DFT results

At the r2SCAN shifted to the HSE06 gap level, TlCdHfF7 [Cmcm] shows a direct optical absorption onset E_onset at 1 μm⁻¹ of 6.38 eV, a theoretical excess of the optical onset over the energy gap of 0.02 eV, a direct optical absorption onset E_onset at 10 μm⁻¹ of 6.61 eV, an optical absorption coefficient for vertical transitions at a wavelength of 589 nm of 0.00 per μm and an ideal solar cell efficiency η (thickness L = 0.5 μm, direct absorption) of 0.0 %.